First-principles data

SiH2Cl2(a) → SiH2Cl(a) + Cl(a) on Si-terminated Mo3Si(110) predosed to a coverage of 14.8 F atoms/nm² (in-plane cell area 1.35 nm²) was studied in rev-vdW-DF2 (remark: the layer has a lower arrangement that the search missed; the surface itself rearranges; counts from the reactant's rearranged layer; the top may be too high, as its layer is in a higher form than the reactant's; may include a further rebuilding of the surface), where its Si-Cl distance in the transition state (breaking bond) equals 2.42 Å, its magnitude of the transition state's imaginary frequency (rigid slab) equals 232 cm-1, its net Bader charge on the adsorbate in the transition state equals -0.07 e and its zero-point correction to the forward barrier equals -0.03 eV.
Within HSE06 ΔSCF on r2SCAN geometries, Lu on Hf's site next to a vacancy of O in monoclinic HfO2 (P21/c) (charge +1, on the O site with 3 Hf at 2.04 to 2.14 Å, atom: O with 2 Hf at 1.99 to 2.10 Å and 1 Lu at 2.21 Å, 2.2 Å from the defect) (remark: such values missed their lab check) is found to have a core-level O 1s binding-energy shift (relative to the same site in the perfect crystal) of 0.21 eV and a core-level O 1s binding-energy shift (relative to the mean over O's sites in the perfect crystal) of -0.04 eV.